Simulation summary

Within rev-vdW-DF2 on r2SCAN+rVV10 geometries, lone rhenium atom on a free-standing one-layer 1H-MoSe2 membrane with a small pore of two neighbouring missing Se columns (remark: the same calculation in r2SCAN+rVV10 missed its lab check; the saddle is unconfirmed) is found to have an energy relative to the free atom (at the transition state for passing through) of -5.67 eV and an energy relative to an adatom on the pristine sheet (at the transition state for passing through) of -4.27 eV.